First-principles data

Formula & Space group & Case & Functional & Remark & Result \\
\hline
GaP & F-43m & Ni on Ga's site at the P core of the Lomer edge dislocation, Burgers vector 1/2⟨110⟩, line along ⟨110⟩, glide plane (001), core structure: 5/7 ring, one defect per 15.4 Å of line & HSE06 on r²SCAN geometries & not checked against measurements; the crystal between the cell's cores is strongly sheared & most stable charge state (at the core, Fermi level at mid-gap) -1 e; most stable charge state (in the bulk, Fermi level at mid-gap) -1 e; transition level above the bulk valence band (0/-1, in the bulk) 0.38 eV; transition level above the bulk valence band (-1/-2, in the bulk) 1.64 eV \\
lanthanum interstitial in amorphous MgSiO$_3$ & - & averaged over the lowest-energy site in each cell & r²SCAN & not checked against measurements; a learned potential made the glass; a charge between them is left out, as it didn't stay on the guest & transition level above valence band (+3/+1) 3.42 eV \\
SH/H-terminated Ge(100)-(2×1) (one of each per dimer, all SH on the same side of the dimer row) & - & surface S atom (bonded to Ge, and to W of the adsorbate; 0.1 Å above the adsorbate-free surface's top heavy atom) beside the adsorbed product of the step S-H* + WF6 → S-WF5* + HF, adsorbate coverage of 0.78 per nm² & r²SCAN on r²SCAN+rVV10 geometries & the product may have lower forms & Bader charge of S (ground state) -0.69 e \\
O_i point defect near the interface of a-Al$_2$O$_3$ on a-InGa$_3$Zn$_2$O$_8$ & - & located 2.2 Å from interface 1 within a-InGa$_3$Zn$_2$O$_8$, at q = +2 bonded to 1 Al + 1 In + 1 Zn, at q = -2 bonded to 2 Al + 1 Ga + 1 Zn & HSE06 & one site in one model; includes a wider rearrangement of the stack; the defect moves or rebonds away from this site; not converged with the cell's size; this method missed its lab check & effective correlation energy U (charge +1) -0.03 eV \\
the gas-phase dissociation SiF(NMe2)2 → Si(NMe2)2 + F & - & - & CCSD(T)//ωB97X-D3(BJ) & not checked against measurements & bond dissociation energy at 0 K 4.64 eV \\
C dangling bond back-bonded to three Si atoms near the interface of SiO$_2$ on the polar faces of 4H-SiC (model 2) & - & 0.8 Å into the 4H-SiC from interface 2, the C face, (000-1), of 4H-SiC against SiO2, total charge 0, reaction: C• + H2 → C-H + H & r²SCAN+rVV10 & one path at one site in one model; the same calculation in HSE06 missed its lab check & reverse barrier 0.12 eV \\
Si-Si bond cleavage in Si(SiH$_3$)$_3$-SiH$_3$ (a cluster model of silicon) by NH$_2$O⁻ in aqueous solution & - & 3 additional explicit H₂O, etchant at 1 mol L⁻¹, associative reaction path & ωB97M-V/SMD//B3LYP-D4 & this method missed its lab check & Gibbs energy of the product complex relative to the separated reactants (25 °C) -41.4 kJ/mol \\
the aqueous cleavage of the Si-O bond of Si(OSiH3)2F-OSiH3 (a cluster model of SiO2) by F⁻ & - & 3 further explicit waters, etchant at 1 mol/L, associative path & ωB97M-V/SMD//B3LYP-D4 & this method missed its lab check & Gibbs energy of the intermediate relative to the separated reactants (adduct, 25 °C) 2.3 kJ/mol \\
HfZrO$_4$ & Pc & ($\mathrm{H_{i}}$ + $\mathrm{C_{O}}$) complex, at an O site coordinated by 2 Hf and 1 Zr (mean distance 2.11 Å), magnetic moment 1 μB in charge state +2 and 0 μB in charge state +1, metastable configuration in charge state +1 & DD-r²SCAN & it has rearranged away from the named sites; one charge is never the lowest (negative U); such barriers missed their lab check, and real ones can be far lower & classical capture barrier from the configuration-coordinate curves (electron capture at charge +2) 1.57 eV; Marcus capture barrier (electron capture at charge +2) 1.31 eV \\
Ru(0001)-p(2×2)-O (θ = 1/4, hcp sites) & - & C atom (bonded to 2 H, N and C; C-N 1.40 Å, C-C 1.52 Å; one of 3 alike) of intact adsorbed Hf(NEt2)4, adsorbate coverage of 0.57 per nm² & r²SCAN+rVV10 & - & shortest bond length C-H 1.10 Å; longest bond length C-H 1.20 Å; height above the adsorbate-free surface's top heavy atom 1.7 Å \\
gas-phase silylation Ir(Me-amd)(CO)2 + SiH4 → Ir(SiH3)(CO)2 + HMe-amd & - & HMe-amd: N,N'-dimethylacetamidine, Me-amd: N,N'-dimethylacetamidinate & ωB97X-D3(BJ) & - & reaction entropy at 298 K and 1 bar 50.9 J/(mol K) \\
α-cristobalite SiO$_2$(101) surface with 4.9 single silanol groups per nm² & - & band of the O-H stretch of weakly hydrogen-bonded OH bonded to Si (2 modes per cell) at the reacting site before the step O-HfCl3* + MeNH2 → O-HfCl2(NHMe)* + HCl (earlier: HfCl4 binds at O-H and loses Cl as HCl), 1.6 nm² supercell & r²SCAN+rVV10 & such values missed their lab check in r2SCAN+rVV10 & harmonic wavenumber (intensity-weighted mean) 3780 cm-1; harmonic wavenumber with D in place of H 2754 cm-1 \\